Calculated properties

DFT (PBEsol) run on CdZnGeSe4 (I-4), -4.5% biaxial strain in the (001) plane, other dimensions held finished: strain energy = 40.73 meV per atom, average in-plane normal stress (+ tensile, − compressive) = -6.380 GPa
DFT (r2SCAN) run on MnFe5CoGe (P2/m), +3% biaxial strain in the (100) plane (remark: doubtful) finished: strain energy = 22.67 meV per atom
DFT (r2SCAN) run on monoclinic ordered LiAuSe₀.₅S₀.₅ (C2/m, No. 12), +1% (010) biaxial strain finished: strain energy = 0.603 meV per atom, average in-plane normal stress (+ tensile, − compressive) = 0.336 GPa
PET-OMAD-S (machine-learned potential) run on tetragonal MgHfPtZn (P4₂/mmc, No. 131), +3.6% (001) biaxial strain finished: strain energy = 15.10 meV per atom, average in-plane normal stress (+ tensile, − compressive) = 3.986 GPa
PET-OMat-S (machine-learned potential) run on monoclinic Cu₂Ni₃Sn₂ (C2/m, No. 12), +1.5% (001) biaxial strain, out-of-plane dimension fixed finished: strain energy = 4.835 meV per atom, average in-plane normal stress (+ tensile, − compressive) = 3.094 GPa
SevenNet-l3i5 (machine-learned potential) run on Nb2Mo5 (I4/mmm), +0.8% uniaxial strain along [110] finished: strain energy = 0.277 meV per atom, uniaxial tensile stress (negative in compression) = 0.678 GPa
DFT (PBEsol) run on monoclinic ZnCdHg₄S₂Se₄ (Cm, No. 8), +1.5% (100) biaxial strain finished: strain energy = 2.615 meV per atom, average in-plane normal stress (+ tensile, − compressive) = 1.114 GPa
CHGNet 0.3.0 (machine-learned potential) run on alpha-Sr2VO4 (I4/mmm), +1.5% biaxial strain in the (001) plane, other dimensions held finished: strain energy = 3.409 meV per atom, average in-plane normal stress (+ tensile, − compressive) = 2.172 GPa